First-principles data

Q: What does PBEsol give for cubic hafnium(IV) oxide [Fm-3m, no. 225] (remark: doubtful: it includes the strain energy of another functional's geometry)?
A: The energy relative to the Pca21 structure is 49.67 meV/atom.